[ωB97M-V/SMD//B3LYP-D4] the aqueous cleavage of the Si-N bond of Si(NHSiH3)2(OH)-NHSiH3 (a cluster model of silicon nitride) by OH⁻, 3 further explicit waters, etchant at 1 mol/L, associative path (remark: this method missed its lab check): Gibbs energy of the reactant complex relative to the separated reactants (25 °C) = -8.8 kJ/mol, Gibbs energy of the first transition state relative to the separated reactants (Si-O forms, 25 °C) = 46.8 kJ/mol, Gibbs energy of the first intermediate relative to the separated reactants (adduct, 25 °C) = 19.4 kJ/mol, Gibbs energy of the second transition state relative to the separated reactants (H transfer, 25 °C) = 49.9 kJ/mol, Gibbs energy of the second intermediate relative to the separated reactants (adduct, 25 °C) = 49.0 kJ/mol, Gibbs energy of the product complex relative to the separated reactants (25 °C) = -36.5 kJ/mol
[DLPNO-CCSD(T)/CBS//B3LYP-D4 plus ωB97M-V/SMD solvation] the aqueous oxidation of the Si-Si bond of SiH2(SiH3)-SiH3 (a cluster model of silicon) by Cl2, 3 further explicit waters, etchant at 1 mol/L, one-step oxidation (remark: this method missed its lab check): Gibbs energy of the reactant complex relative to the separated reactants (25 °C) = 28.2 kJ/mol, Gibbs energy of the transition state relative to the separated reactants (Si-O forms, Si-Cl forms, Si-Si breaks, Cl-Cl breaks and 2 H transfers, 25 °C) = 103.2 kJ/mol, Gibbs energy of the product complex relative to the separated reactants (25 °C) = -340.0 kJ/mol
[LC-ωPBE-D3(BJ)/SMD//B3LYP-D4] oxidation of the Si–H bond in Si(OH)₂F-H by peracetic acid in aqueous solution, 3 further explicit waters, etchant at 1 mol/L, multistep oxidation (remark: this method missed its lab check): Gibbs energy of the reactant complex relative to the separated reactants (25 °C) = 15.7 kJ/mol, Gibbs energy of the first transition state relative to the separated reactants (Si-O forms and H transfer, 25 °C) = 47.2 kJ/mol, Gibbs energy of the intermediate relative to the separated reactants (adduct, 25 °C) = 43.0 kJ/mol, Gibbs energy of the second transition state relative to the separated reactants (H-O forms, Si-H breaks and O-O breaks, 25 °C) = 112.2 kJ/mol, Gibbs energy of the product complex relative to the separated reactants (25 °C) = -436.8 kJ/mol
[DLPNO-CCSD(T)/CBS//B3LYP-D4 plus ωB97M-V/SMD solvation] OH⁻-induced splitting of Ga(OH)₂(H₂O)-AsH₂ (GaAs model cluster) at its Ga–As bond under aqueous conditions, no further explicit waters, etchant at 1 mol/L, hydrolysis (remark: this method missed its lab check; includes the metal's uptake of water; the metal may hold too few waters; with so few waters the separated reactants lie too high, so the etchant seems too reactive): Gibbs energy of the reactant complex relative to the separated reactants (25 °C) = -89.4 kJ/mol, Gibbs energy of the first transition state relative to the separated reactants (Ga-O forms and Ga-As breaks, 25 °C) = 3.5 kJ/mol, Gibbs energy of the intermediate relative to the separated reactants (with the bond broken and no new group other than water on the metal, 25 °C) = -15.9 kJ/mol, Gibbs energy of the product complex relative to the separated reactants (25 °C) = -92.4 kJ/mol
[ωB97M-V/SMD//B3LYP-D4] cleavage of the Si–C bond in Si(CH₃)₂(OH)-CH₃, a molecular model of low-k organosilicate glass, by the HF₂⁻ ion in water, 3 further explicit waters, etchant at 1 mol/L, direct path with no adduct (remark: this method missed its lab check): Gibbs energy of the reactant complex relative to the separated reactants (25 °C) = 22.2 kJ/mol, Gibbs energy of the transition state relative to the separated reactants (Si-F forms, Si-C breaks and H transfer, 25 °C) = 159.4 kJ/mol, Gibbs energy of the product complex relative to the separated reactants (25 °C) = -86.0 kJ/mol
[r2SCAN-D4/SMD//B3LYP-D4] oxidation of the SiGe model compound GeH(SiH₃)(OH)–H at the Ge–H bond with HO₂⁻ in aqueous solution, 3 further explicit waters, etchant at 1 mol/L, multistep oxidation (remark: this method missed its lab check): Gibbs energy of the reactant complex relative to the separated reactants (25 °C) = 2.5 kJ/mol, Gibbs energy of the intermediate relative to the separated reactants (adduct, 25 °C) = 14.1 kJ/mol, Gibbs energy of the second transition state relative to the separated reactants (H-O forms, Ge-H breaks and O-O breaks, 25 °C) = 68.3 kJ/mol, Gibbs energy of the product complex relative to the separated reactants (25 °C) = -369.5 kJ/mol
[PBE0-D3(BJ)/SMD//B3LYP-D4] aqueous oxidation of the Si-Si bond of Si(SiH3)(SnH3)(OH)-SiH3 (a cluster model of SiGeSn) by HO2⁻, 3 further explicit waters, etchant at 1 mol/L, multistep oxidation (remark: this method missed its lab check): Gibbs energy of the reactant complex relative to the separated reactants (25 °C) = -20.1 kJ/mol, Gibbs energy of the first transition state relative to the separated reactants (Si-O forms, 25 °C) = 25.4 kJ/mol, Gibbs energy of the intermediate relative to the separated reactants (with the bond whole, 25 °C) = 9.0 kJ/mol, Gibbs energy of the second transition state relative to the separated reactants (Si-O forms, Si-Si breaks, O-O breaks and 3 H transfers, 25 °C) = 29.7 kJ/mol, Gibbs energy of the product complex relative to the separated reactants (25 °C) = -504.7 kJ/mol
[ωB97M-V/SMD//B3LYP-D4] cleavage of the Si–O bond in Si(OSiH₃)(CH₃)₂-OSiH₃, a molecular model of low-k organosilicate glass, by the OH⁻ ion in water, 3 further explicit waters, etchant at 1 mol/L, associative path (remark: this method missed its lab check): Gibbs energy of the reactant complex relative to the separated reactants (25 °C) = 35.2 kJ/mol, Gibbs energy of the first transition state relative to the separated reactants (Si-O forms, 25 °C) = 63.1 kJ/mol, Gibbs energy of the intermediate relative to the separated reactants (adduct, 25 °C) = 42.4 kJ/mol, Gibbs energy of the second transition state relative to the separated reactants (Si-O breaks, 25 °C) = 53.7 kJ/mol, Gibbs energy of the product complex relative to the separated reactants (25 °C) = 2.1 kJ/mol
[LC-ωPBE-D3(BJ)/SMD//B3LYP-D4] aqueous Si etch reaction in which water assisted by the F⁻ ion splits the Si-Si bond of the model cluster Si(SiH₃)₂(OH)-SiH₃, 3 further explicit waters, etchant at 1 mol/L, direct path with no adduct (remark: this method missed its lab check): Gibbs energy of the reactant complex relative to the separated reactants (25 °C) = 18.3 kJ/mol, Gibbs energy of the first transition state relative to the separated reactants (Si-O forms, Si-Si breaks and H transfer, 25 °C) = 102.0 kJ/mol, Gibbs energy of the intermediate relative to the separated reactants (with the bond broken and a new group on the center, 25 °C) = 86.0 kJ/mol, Gibbs energy of the second transition state relative to the separated reactants (H transfer, 25 °C) = 88.2 kJ/mol, Gibbs energy of the product complex relative to the separated reactants (25 °C) = -55.5 kJ/mol
[ωB97M-V/C-PCM//B3LYP-D4] oxidation of the Ge–H bond in Ge(OH)₃-H by peracetic acid in aqueous solution, 3 further explicit waters, etchant at 1 mol/L, multistep oxidation (remark: this method missed its lab check): Gibbs energy of the reactant complex relative to the separated reactants (25 °C) = 25.7 kJ/mol, Gibbs energy of the first transition state relative to the separated reactants (Ge-O forms and 2 H transfers, 25 °C) = 70.8 kJ/mol, Gibbs energy of the intermediate relative to the separated reactants (adduct, 25 °C) = 45.3 kJ/mol, Gibbs energy of the product complex relative to the separated reactants (25 °C) = -360.8 kJ/mol
[LC-ωPBE-D3(BJ)/SMD//B3LYP-D4] oxidation by aqueous H₂O₂ of the Si–Si bond in silicon modeled as a SiH₂F–SiH₃ cluster, 3 further explicit waters, etchant at 1 mol/L, multistep oxidation (remark: this method missed its lab check): Gibbs energy of the reactant complex relative to the separated reactants (25 °C) = 24.9 kJ/mol, Gibbs energy of the first transition state relative to the separated reactants (Si-O forms and 2 H transfers, 25 °C) = 47.7 kJ/mol, Gibbs energy of the intermediate relative to the separated reactants (adduct, 25 °C) = 38.6 kJ/mol, Gibbs energy of the second transition state relative to the separated reactants (2 Si-O bonds form, Si-Si breaks, O-O breaks and 2 H transfers, 25 °C) = 111.6 kJ/mol, Gibbs energy of the product complex relative to the separated reactants (25 °C) = -498.2 kJ/mol
[LC-ωPBE-D3(BJ)/SMD//B3LYP-D4] reaction of HF₂⁻ with Ge(GeH₃)₂(OH)-H (a germanium cluster model) in water that breaks the Ge–H bond, 3 further explicit waters, etchant at 1 mol/L, associative path (remark: this method missed its lab check): Gibbs energy of the reactant complex relative to the separated reactants (25 °C) = 27.6 kJ/mol, Gibbs energy of the intermediate relative to the separated reactants (adduct, 25 °C) = 40.8 kJ/mol, Gibbs energy of the second transition state relative to the separated reactants (Ge-H breaks and H transfer, 25 °C) = 125.6 kJ/mol, Gibbs energy of the product complex relative to the separated reactants (25 °C) = 8.9 kJ/mol